Calculated properties

formula	symmetry	method	result
CsRe3O6F10	No. 2	r2SCAN shifted to the HSE06 gap	refractive index at 589 nm in a direction 15° from the a axis 1.63; RI at 589 nm (6° from the c axis) 1.76; refractive index at 589 nm in a direction 22° from the b axis 1.83
CoIr2Ge4	No. 12	r²SCAN	reflectivity at 450 nm 45 %; reflectivity at 550 nm 48 %; reflectivity at 633 nm 46 %; reflectivity at 650 nm 46 %
MnFeZn2	P4mm	r²SCAN	total magnetic moment per atom 1.59 μB/atom
VRh2Pt	No. 38	r²SCAN	ΔHf -0.46 eV/atom
U2H2I3Br	No. 156	r2SCAN+rVV10	average volume per atom 27.2 Å^3/atom
KSbF4	No. 59	r²SCAN	shortest Sb–F distance 1.95 Å; shortest K–F distance 2.67 Å
Ag2FeF5	Immm	r2SCAN+U	splitting between the top valence band and the next same-spin band 0.07 eV
Fe2SbBr8	No. 12	r2SCAN+U+rVV10	average Bader volume per Fe atom 13.7 Å3; average Bader volume per Sb atom 19.4 Å3; average Bader volume per Br atom 37.1 Å3
Mn3GaN	Pm-3m	r²SCAN	ε2 at 3 eV excluding the intraband (Drude) term 13; ε2 at 5 eV excluding the intraband (Drude) term 7.5
Ba3Cr2NbO9	P-3m1	r2SCAN+U	electronic density of states at the Fermi level N(EF) 0.10 per eV per atom
C15H18ClNO	No. 4	r2SCAN+rVV10 shifted to the HSE06 gap	photon energy at which the direct absorption coefficient reaches 1 μm⁻¹ 5.27 eV; computed absorption onset relative to the band gap 0.02 eV; photon energy at which the direct absorption coefficient reaches 10 μm⁻¹ 5.39 eV; α_direct at λ = 589 nm 0.00 per μm; limiting efficiency of a 0.5-micrometre-thick solar cell based on the direct absorption spectrum 0.0 %
RaVSi2O7	No. 139	r2SCAN+U shifted to the HSE06 gap	photon energy at which the direct absorption coefficient reaches 1 μm⁻¹ 5.17 eV; computed absorption onset relative to the band gap 1.01 eV; photon energy at which the direct absorption coefficient reaches 10 μm⁻¹ 6.53 eV; α_direct at λ = 589 nm 0.00 per μm; limiting efficiency of a 0.5-micrometre-thick solar cell based on the direct absorption spectrum 0.0 %
SrSnV2O8	C2/c	r²SCAN	principal component of the electric field gradient at the vanadium site 1.90 ×10²¹ V/m²; EFG asymmetry (V) 0.65; V quadrupolar coupling constant CQ (absolute value) 2.39 MHz; highest nuclear quadrupole resonance frequency of vanadium 0.490 MHz
LiMnIrH6	No. 216	r2SCAN with spin–orbit coupling	magnetocrystalline anisotropy constant 0.64 MJ/m³; magneto-crystalline anisotropy energy E_MCA 0.28 meV per magnetic atom
Na2FeAlO4	No. 10	r2SCAN+U	energy above the hull (EAH) 29 meV per atom; crystal density 3.99 g/cm^3
InGaHfF6	C2	r2SCAN with spin–orbit coupling	spin-splitting energy ΔE (VB) 0.00 meV; conduction-band spin splitting Δc 56 meV
Sr2YPaP4	No. 10	r2SCAN with spin–orbit coupling	spin-splitting energy ΔE (VB) 0.00 meV; VB spin-splitting coefficient α 0.00 eV Å; conduction-band spin splitting Δc 0.00 meV; CB spin-splitting coefficient α 0.00 eV Å
Pt5Cu6Ag	No. 65	r²SCAN	reflectivity at 450 nm 56 %; reflectivity at 550 nm 57 %; reflectivity at 633 nm 63 %; reflectivity at 650 nm 64 %
La8Ir4Pd	No. 12	r²SCAN	shortest La–Ir distance 2.83 Å; shortest La–Pd distance 2.97 Å
Ag5In2Sn2	P-1	r²SCAN	ε2 at 0.5 eV excluding the intraband (Drude) term 150; ε2 at 0.75 eV excluding the intraband (Drude) term 94; ε2 at 1 eV excluding the intraband (Drude) term 72; ε2 at 1.25 eV excluding the intraband (Drude) term 46; ε2 at 1.5 eV excluding the intraband (Drude) term 35; ε2 at 2 eV excluding the intraband (Drude) term 25
Be2MnF6	No. 15	r2SCAN+U	Mn quadrupolar coupling constant CQ (absolute value) 16.0 MHz; highest nuclear quadrupole resonance frequency of manganese 4.37 MHz
Sc3Cu2Al4	No. 12	r²SCAN	CIE 1976 lightness 74; CIE 1976 a* coordinate 2; b* coordinate in CIELAB colour space 10; CIE 1976 a,b chroma 11
C14H17NO	P-1	r2SCAN+rVV10	hole effective mass mh* at 5° from [010] 4.3 m_e; mh at 15° to [100] 11 m_e; effective mass of holes at 10° to the ab-plane normal 18 m_e
Ba6TeSe5	C2/m	r2SCAN+rVV10	m*_DOS (electrons) 1.0 m_e; effective conduction band density of states (300 K) 2.6e+19 cm^-3; ΔE to next CB 0.40 eV; hole eff. mass 0.85 m_e; DOS effective mass m*_DOS (holes) 1.7 m_e; effective density of states at the valence band edge at 300 K 5.7e+19 cm^-3